Within PW6B95-D3(BJ)//ωB97X-D3(BJ), the product complex of the gas-phase protolysis Co(EtCp)2 + HCl → Co(EtCp)Cl + EtCpH (doublet; EtCpH: 1-ethylcyclopentadiene) (remark: not checked against measurements) is found to have a 298 K enthalpy referenced to the isolated reactants of -20.0 kJ/mol. the reactant complex of the gas-phase reaction Al(CH3CH(CH3)O)(CH3)2 + Si(OH)3(Si(OH)3) → Al(CH3CH(CH3)O)(Si(OH)3)(CH3) + Si(OH)3(CH3) (singlet; second reactant: a molecular model of an oxygen vacancy, which is an Si-Si bond; surface modeled: silica) was studied in PW6B95-D3(BJ)//ωB97X-D3(BJ) (remark: not checked against measurements), where its 298 K enthalpy referenced to the isolated reactants equals -117.1 kJ/mol. an intermediate (IM) formed from AlF₃ and SiHCl en route to the insertion product Al(SiHClF)F₂ in the gas phase (singlet, with both the old and the new bonds, off the path) was studied in ωB97M-V//ωB97X-D3(BJ) (remark: not checked against measurements), where its 298 K enthalpy referenced to the isolated reactants equals -106.6 kJ/mol. the encounter complex in the gas-phase protolytic reaction of Ga(C₂H₅)₃ with CH₃SH yielding Ga(C₂H₅)₂(CH₃S) and C₂H₆ (singlet) was studied in ωB97M-V//ωB97X-D3(BJ) (remark: not checked against measurements), where its 298 K enthalpy referenced to the isolated reactants equals -45.9 kJ/mol. Within r²SCAN-D4//ωB97X-D3(BJ), the pre-reaction minimum on the gas-phase Sc(N(CH₃)₂)3 + H → Sc(CH₃NCH₂)(N(CH₃)₂)2 + H₂ abstraction pathway (doublet) (remark: not checked against measurements) is found to have a 298 K enthalpy referenced to the isolated reactants of -115.1 kJ/mol. the reactant complex of the gas-phase ligand exchange Ti(CH3)Cl3 + Al(C2H5)3 → Ti(C2H5)Cl3 + Al(C2H5)2(CH3) (singlet) was studied in ωB97M-V//ωB97X-D3(BJ) (remark: not checked against measurements), where its 298 K enthalpy referenced to the isolated reactants equals -30.8 kJ/mol. the product complex of the gas-phase ligand exchange RuF5 + SiH3N(CH3)2 → Ru(N(CH3)2)F4 + SiH3F (quartet) was studied in PW6B95-D3(BJ)//ωB97X-D3(BJ) (remark: not checked against measurements), where its 298 K enthalpy referenced to the isolated reactants equals -247.6 kJ/mol. the product complex of the gas-phase protolysis Ru(C2H5)Cp(CO)2 + CH3CH2OH → Ru(CH3CH2O)(C2H5)(CO)2 + CpH (singlet) was studied in r²SCAN-D4//ωB97X-D3(BJ) (remark: not checked against measurements), where its 298 K enthalpy referenced to the isolated reactants equals 81.3 kJ/mol. the reactant complex of the gas-phase protolysis W(NH2)2Cl4 + NH3 → W(NH2)3Cl3 + HCl (singlet) was studied in r²SCAN-D4//ωB97X-D3(BJ) (remark: not checked against measurements), where its 298 K enthalpy referenced to the isolated reactants equals -49.3 kJ/mol. the product complex of the gas-phase ligand exchange MoO2(acac)2 + SiH(CH3)3 → MoH(O)2(acac) + Si(CH3)3(OC(CH3)(CHC(CH3)(O))) (singlet; acac: acetylacetonate) was studied in PBE0-D3(BJ)//ωB97X-D3(BJ) (remark: not checked against measurements), where its 298 K enthalpy referenced to the isolated reactants equals 3.5 kJ/mol. Within PW6B95-D3(BJ)//ωB97X-D3(BJ), the reactant complex of the gas-phase abstraction Ru(EtCp)2 + F → Ru(cyclo[C(CHCH3)CHCHCHCH])(EtCp) + HF (doublet) (remark: not checked against measurements) is found to have a 298 K enthalpy referenced to the isolated reactants of -178.0 kJ/mol. the encounter complex for gas-phase conversion of RhCl(CO)₂ and GeH₄ into RhH(CO)₂ and GeH₃Cl by ligand exchange (singlet) was studied in r²SCAN-D4//ωB97X-D3(BJ) (remark: not checked against measurements), where its 298 K enthalpy referenced to the isolated reactants equals -70.0 kJ/mol.